Calculated properties

Within LAK + defect scattering theory, O at a vacancy of Pt near Pt on Al's site in Pt2Al3 [No. 164] (substituting one 2d Al atom) (remark: not checked against measurements) is found to have a residual resistivity in the dilute limit (averaged over directions) of 38.7 μΩ cm per at.%. The N_i-V_Mo associate in Al8Mo3 [No. 12] (Mo vacancy at the 4i site, β = 101°) was studied in LAK + defect scattering theory (remark: not checked against measurements; only the initial slope, as a whole at.% may add far less; may not be converged with the cell's size), where its residual resistivity in the dilute limit (averaged over directions) equals 4430 μΩ cm per at.%. The O_i-V_Zr associate in zirconium trialuminide (Al3Zr) [No. 139] (Al3Zr-type structure) was studied in PBEsol + defect scattering theory (remark: not checked against measurements), where its residual resistivity in the dilute limit (averaged over directions) equals 63.5 μΩ cm per at.%. Within LAK + defect scattering theory, an added W atom in W5Si3 [I4/mcm] (having taken the site of one Si, which it pushed off) (remark: not checked against measurements; less reliable, as a host atom has left its site; spin-orbit coupling would change it) is found to have a residual resistivity in the dilute limit (averaged over directions) of 123 μΩ cm per at.%.